We ran TPSS on Y2Mo2C3 (space group C2/m) and found that its near-Fermi-level density of states (DOS, window half-width ≈ 0.2 eV) is 0.304 states/eV per atom. When Pt5Cu3 (space group Cmmm) is calculated with WC, the near-Fermi-level density of states (DOS, window half-width ≈ 0.2 eV) is 0.855 states/eV per atom. We ran DFT (PBEsol) on Rh3Ni4 (space group C2/m) and found that its near-Fermi-level density of states (DOS, window half-width ≈ 0.2 eV) is 1.837 states/eV per atom. We ran MS-B86bl on Li4MnPd5 (space group P4/mmm) (remark: not the ground state; doubtful) and found that its near-Fermi-level density of states (DOS, window half-width ≈ 0.2 eV) is 0.314 states/eV per atom. When Hf4SiC5 (space group R3m) is calculated with r2SCAN+rVV10, the near-Fermi-level density of states (DOS, window half-width ≈ 0.2 eV) is 0.494 states/eV per atom. We ran MS0 on Nb2Ga (space group I4/mmm) (on the lattice of Nb2Sn) and found that its near-Fermi-level density of states (DOS, window half-width ≈ 0.2 eV) is 1.064 states/eV per atom and its Fermi velocity averaged over the Fermi surface is 2.548 10⁵ m/s. We ran MS2 on HfIr (space group P4/mmm) and found that its near-Fermi-level density of states (DOS, window half-width ≈ 0.2 eV) is 0.719 states/eV per atom and its Fermi velocity averaged over the Fermi surface is 5.329 10⁵ m/s. When CaLaIrZn (space group Amm2) (-2.25% uniaxial strain along [001]) is calculated with rev-vdW-DF2, the near-Fermi-level density of states (DOS, window half-width ≈ 0.2 eV) is 0.669 states/eV per atom and the Fermi velocity averaged over the Fermi surface is 3.662 10⁵ m/s. When Ni3In (space group P63/mmc) (spins ferromagnetic) is calculated with OFR2, the near-Fermi-level density of states (DOS, window half-width ≈ 0.2 eV) is 0.956 states/eV per atom, the spin polarization near EF is -55.90 % and the largest local spin magnetic moment μ_spin is 0.229 μ_B. When SnHgZnTe3 (space group I4mm) (at 1 GPa) is calculated with DFT (PBEsol), the near-Fermi-level density of states (DOS, window half-width ≈ 0.2 eV) is 0.354 states/eV per atom. When Mg3Pd4Ga2 (space group P-3m1) (+2.4% biaxial strain in the (0001) plane) is calculated with SOGGA, the near-Fermi-level density of states (DOS, window half-width ≈ 0.2 eV) is 0.371 states/eV per atom and the avg. in-plane stress (+ = tension) is 5.444 GPa. When RePd5 (space group Cmmm) (+2.4% biaxial strain in the (001) plane, other dimensions held) is calculated with DFT (PBEsol), the near-Fermi-level density of states (DOS, window half-width ≈ 0.2 eV) is 0.954 states/eV per atom, the strain-induced change in total energy is 24.65 meV per atom and the avg. in-plane stress (+ = tension) is 10.57 GPa.